NbNi2Al (P63/mmc) | DFT-PBEsol | density of states within about 0.2 eV of the Fermi energy 0.595 states/eV per atom | VRH shear modulus G 91.38 GPa | aggregate Young's modulus Y (VRH) 237.4 GPa | elastic tensor component C11 327.0 GPa | elastic tensor component C12 134.5 GPa | elastic tensor component C13 119.2 GPa
orthorhombic HfSiW (Pnma), (100) slab, 3.4 Å thick film | DFT-PBEsol | density of states within about 0.2 eV of the Fermi energy 0.920 states/eV per atom
cubic In2Ir (Fm-3m), (110) slab, 8.9 Å thick film | DFT (LDA) (remark: doubtful) | density of states within about 0.2 eV of the Fermi energy 0.472 states/eV per atom
Au4Ag3 (Immm), (001) surface, 10.0 Å film | DFT-r2SCAN | density of states within about 0.2 eV of the Fermi energy 0.265 states/eV per atom
monoclinic Al3Ga2O8 (C2/m), (100) slab, 13.5 Å thick film | r2SCAN+rVV10 | density of states within about 0.2 eV of the Fermi energy 0.546 states/eV per atom
trigonal GeIn2La3 (P-3m1), (10-10) slab, 9.3 Å thick film | DFT-r2SCAN | density of states within about 0.2 eV of the Fermi energy 0.942 states/eV per atom
tetragonal AgAl5Ti4 (P4/mmm), (110) slab, 4.0 Å thick film | DFT-PBEsol | density of states within about 0.2 eV of the Fermi energy 1.489 states/eV per atom
tetragonal FeTi4 (I4/m) | r2SCAN+rVV10 | density of states within about 0.2 eV of the Fermi energy 1.201 states/eV per atom